First-principles data

At the r²SCAN+rVV10 with HSE06 band edges level, monolayer MoSSe (S side down) on RuAl(110) (remark: this method failed a lab check: a barrier's change between two contacts, against spectra) shows an n-type Schottky barrier height of 0.662 eV and a p-type Schottky barrier height of 1.285 eV.
At the r²SCAN+rVV10 level, Pnma Ca2Sn(001) on Fm-3m MgS(100) shows a W_sep of 0.58 J/m^2, a shortest interfacial contact distance of 2.86 angstrom and a potential step due to the interface dipole of -0.25 eV.